DFT results

At the DFT-r2SCAN level, Hf6CN2 (space group P-31m) shows an average volume per atom of 15.6 Å³ per atom. According to DFT-r2SCAN, Y2TeS2 (space group #71) has an average volume per atom of 30.3 Å³ per atom. At the DFT-r2SCAN level, zirconium aluminum nitride (Zr5Al3N) (space group #193) shows an average volume per atom of 18.4 Å³ per atom. At the DFT-r2SCAN level, cadmium tungsten nitride (CdWN2) (space group #194) shows an average volume per atom of 12.6 Å³ per atom. According to r²SCAN+rVV10, AgMg2GaS4 (space group Pmn21) has an average volume per atom of 21.9 Å³ per atom. According to DFT-r2SCAN, potassium strontium bismuth oxide (KSr2BiO5) (space group #71) has an average volume per atom of 17.0 Å³ per atom. According to DFT-r2SCAN, thorium telluride (Th3Te4) (space group #65) has an average volume per atom of 35.0 Å³ per atom. According to r²SCAN+rVV10, intermetallic Ca2Rh3Bi5 (space group #72) has an average volume per atom of 24.8 Å³ per atom. At the DFT-r2SCAN level, Cu2GaBS4 (space group I-42m) shows an average volume per atom of 16.2 Å³ per atom. According to r²SCAN0, barium tin oxide (Ba2Sn3O8) (space group #11) has an average volume per atom of 17.9 Å³ per atom. According to DFT-r2SCAN, intermetallic ZrInSn (space group #63) has an average volume per atom of 22.7 Å³ per atom. According to DFT-r2SCAN, CaZr5O11 (space group Cmcm) has an average volume per atom of 14.5 Å³ per atom.